Simulation summary

Crystal, Case, Functional, Remark, ν̃_harm of the band's lowest-wavenumber component [cm-1], Position of the band's highest-lying mode in the harmonic approximation [cm-1]
α-cristobalite SiO2(101) surface with 4.9 single silanol groups per nm², "band of the umbrella of CH3 bonded to C (mixed with the wag of CH2 bonded to C and O; 2 modes per cell) at the reacting site after the step O-H* + SiMe3(OEt) → O-SiMe2(OEt)* + CH4, supercell cross-section 1.6 nm²", r²SCAN+rVV10, such values missed their lab check in r2SCAN+rVV10; the product may have lower forms, 1386, 1406